First-principles data

## monoclinic (P21/c) Hf0.5Zr0.5O2 with Y on 12.5% of the cation sites, Ge on 6.25% of the cation sites and compensating vacancies on 3.12% of the O sites, stress-free, one quasi-random Hf13Zr13Y4Ge2O62 cell
r2SCAN+rVV10 results
one third of the trace of the static dielectric tensor at fixed strain: 17.8
lowest eigenvalue of the clamped static dielectric tensor: 15.2
intermediate principal static dielectric constant at constant strain: 18.4
highest principal component of the static clamped-strain permittivity: 19.6

## δ-Ni2Si(100) slab (cell axes b < a < c) with Ni termination and a NH2 adsorbate layer, 1.05 nm² cell
RPBE//rev-vdW-DF2 results
remark: not checked against measurements; the surface itself rearranges
ΔE_f per adsorbate at 11.5 nm^-2 vs. NH3(g) and H2(g), mean: 0.42 eV
ΔE_f per adsorbate at 14.3 nm^-2 vs. NH3(g) and H2(g), mean: 0.76 eV

## substitutional silicon at the Hf site in the 180° polarization domain wall lying on (100) in Pca2_1 HfO2, with the tetragonal pattern kept and the polar layers in register, charge 0, defect at (0.5, 0, 0.5) of the non-polar parent's cell, one defect per 51 Å² of wall
r2SCAN+rVV10 results
remark: not checked against measurements; the wall slides freely from some places; the fixed cell favours places midway through a step
binding energy between defect and domain wall, E_b > 0 for attraction: 1.327 eV

## cubic W in Im-3m, vacancy-trapped nitrogen, N next to 5 W, including the vacancy's formation, N taken from N2 gas
RPBE on rescaled r2SCAN geometries results
remark: not checked against measurements
solution energy without ZPE correction: 2.57 eV
zero-point-corrected dissolution energy (zero-point term from r²SCAN): 2.59 eV